Task: estimate the r²SCAN + spin-orbit coupling result for holes in PtSe [P42/mmc] (remark: The undoped crystal's own electrons and holes change the coefficient by 10 μV/K or more up to 10¹⁸ per cm³ at 300 K, up to 10¹⁹ at 600 K and up to 10²⁰ at 900 K, and the second set's often at heavier doping and lower temperature too. Those values hang on the gap, and on giving electrons and holes the same relaxation time. r2SCAN usually makes a gap too narrow. HSE06 gives these bands a gap of 1.07 eV).
Answer: Seebeck coefficient at 600 K (doping 1e+18 per cm³) 78 μV/K, Seebeck coefficient at 600 K (doping 1e+19 per cm³) 242 μV/K, Seebeck coefficient at 600 K (doping 1e+20 per cm³) 337 μV/K and Seebeck coefficient at 600 K (doping 1e+21 per cm³) 163 μV/K